First-principles data

compound & symmetry & functional & remark & E_f [eV/atom] \\
\hline
ScPtZn₂ & Fm3̄m, No. 225 & vdW-DF3-opt1 & doubtful: it includes the strain energy of another functional's geometry & -0.70 \\
WRuNi₂ & P4/mmm, No. 123 & MS2 & doubtful: it includes the strain energy of another functional's geometry & -0.01 \\
Cs₂Li₂SeTe & P4mm, No. 99 & HSE & - & -1.23 \\
AgCdHgGaTe₄ & I4̄, No. 82 & HSE & - & -0.42 \\
NaAgMgSiTe₄ & I4̄, No. 82 & DFT-LDA & doubtful: it includes the strain energy of another functional's geometry & -0.37 \\
Ag₂InO₄ & I4₁/a, No. 88 & r²SCAN & - & -0.68 \\
FeCoNi2 & P4/mmm & GGA-PBEsol & - & -0.06 \\
TiTaNb₂N₄ & P4mm, No. 99 & PET-OMat-S (machine-learned potential) & - & -1.16 \\
Zr2Nb2VN5 & P3m1 & PET-OMAD-S (machine-learned potential) & - & -1.40 \\
TaW₃Rh₂ & Cmmm, No. 65 & GGA-PBEsol & - & -0.12 \\
WTiSe₃Te & P3m1, No. 156 & HSE06+D3(BJ) & - & -0.73 \\
Sr₄CaTe₅ & I4/mmm, No. 139 & r²SCAN & - & -2.01 \\